First-principles data

We ran r2SCAN on an O atom (neighbours Ga at 1.85 Å (which has 4 O), Ga at 1.85 Å (3 O), In at 2.14 Å (6 O); 2.84 Å from the defect) at an O vacancy holding one H (charge 0; as H on metal; the missing O was bonded to 1 In, 1 Ga and 2 Zn; nearest metals Ga at 2.0 Å, Zn at 2.2 Å, In at 2.3 Å, Zn at 2.4 Å and In at 3.5 Å) in InGaZnO₄ (amorphous) (remark: a learned potential made the glass; it may ionize in a larger cell; this form is never the stable one in HSE06) and found that its atomic s spin population ρs in the PAW sphere is 0.006 electrons and its l = 1 projected spin population in the atom's PAW augmentation sphere is 0.036 electrons.